Calculated properties

Q: What does r2SCAN give for tetragonal intermetallic Rh8Cu in I4/mmm (at p = 12 GPa)?
A: The change in volume is -4.041 %.

Q: What does r2SCAN give for hexagonal intermetallic Sc6NiPt3Cu6 in P-6 (at p = 1.5 GPa)?
A: The change in volume is -1.274 %.

Q: What does r2SCAN give for Sr4Hf3O10 in I4/mmm (at 10 GPa)?
A: The change in volume is -5.475 %.

Task: estimate the HSE06+D3 result for tetragonal Bi3S3O2 in I4/mmm (at p = 4 GPa).
Answer: change in volume -4.955 %

Task: estimate the HSE06+D3 result for CO2-III in Cmce (at p = 2 GPa) (remark: doubtful: two programs disagree under rVV10).
Answer: change in volume -15.10 %

Q: What does r2SCAN give for hexagonal zirconium oxide Zr3O in P6322 (at p = 15 GPa)?
A: The change in volume is -8.609 %.

Task: estimate the r2SCAN result for rhombohedral Ge3Sn4C3 in R3m (at p = 10 GPa).
Answer: change in volume -10.31 %

Task: estimate the HSE06+D3 result for GeI3 in R-3 (at 2 GPa).
Answer: change in volume -19.53 %

Task: estimate the HSE06 result for Pb2Zn3S5 in R3m (at 6 GPa).
Answer: change in volume -9.641 %

Q: What does HSE06 give for rhombohedral Ga6AlP6As in R3m (at p = 4 GPa)?
A: The change in volume is -3.812 %.

Q: What does r2SCAN give for tetragonal Sn2Ge2SSe3 in I4/mmm (at p = 4 GPa)?
A: The change in volume is -5.803 %.

Task: estimate the HSE06 result for tetragonal Cu2HgSiS4 in I-42m (at p = 4 GPa).
Answer: change in volume -4.718 %